Calculated properties

r2SCAN+rVV10 gives the reaction Hf(NMe2)4 → C8H23HfN4* + H* (by C-H scission; Hf(NMe2)4 = tetrakis(dimethylamido)hafnium) at a full inhibitor layer of butanal (bound by butanal → C4H7O* + ½ H2; 3.8 per nm²) on bare ruthenium(0001) (1.57 nm² cell) a reacting C-H distance at the transition state of 1.79 Å, a reacting H-Ru distance at the transition state of 1.75 Å and a reacting C-Ru distance at the transition state of 3.38 Å.

r2SCAN+rVV10 predicts that the reaction Hf(NMe2)4 → C8H23HfN4* + H* (by C-H scission; Hf(NMe2)4 = tetrakis(dimethylamido)hafnium) at a full inhibitor layer of ethanethiol (bound by EtSH → C2H5S* + ½ H2; 6.1 per nm²), less one molecule per cell, on bare tungsten(110) (1.48 nm² cell) (remark: the inhibitors move aside, over an unknown barrier) has a reacting C-H distance at the transition state of 1.60 Å, a reacting H-W distance at the transition state of 1.85 Å and a reacting C-W distance at the transition state of 2.57 Å.